First-principles data

When neutral Ni on the Te site (Ni_{Te}) in cubic NiTe₂ (Pa3̄, no. 205) (24-atom cell) is calculated with PBEsol (remark: doubtful: the moment doesn't fit the electron count, so bands are partly filled on this k-mesh), the cell spin magnetic moment is 0.881 μ_B and the largest on-site spin moment is 0.449 μ_B.
When a 2D form of vulcanite (CuTe) (2 layers) is calculated with PBE+D3(BJ), the average DOS within approximately ±0.2 eV of the Fermi level is 0.356 states/eV per atom.